Within r2SCAN+rVV10, CsRh4ZnAs3 in P4/mmm is found to have a volume of 19.1 Å³/atom. Mo12 O48 Sb1 V1 Zr4 in No. 143 was studied in HSE, where its calculated least direct gap equals 2.00 eV and its calculated band gap with spin-orbit coupling equals 1.98 eV. Within r²SCAN, Ir1 Ni3 Se8 in No. 148 is found to have a volume of 18.1 Å³/atom. Cu4 O8 Y1 in No. 2 was studied in r²SCAN (remark: the magnetic order is undecided), where its net magnetic moment equals 0.08 μB/atom. The (101) surface of LiMnS2 in C2/m was studied in r²SCAN, where its work function equals 4.92 eV. Within r2SCAN+rVV10, TiV5C3 in C2/m is found to have an elongation of the equilibrium shape of 1.02, a flatness of the equilibrium shape of 1.05, a mean surface energy of the equilibrium shape of 3.24 J/m², a formation energy of a 5 nm particle of -0.274 eV per atom and a sphericity of the equilibrium shape of 0.96. Within r2SCAN+U, Ba5 Mn5 O48 S12 Tl2(101) surface in No. 1 is found to have a surface energy of 0.43 J/m2. O31 Se16 in No. 1 was studied in r2SCAN+rVV10, where its shear modulus equals 15 GPa and its Young's modulus equals 38 GPa.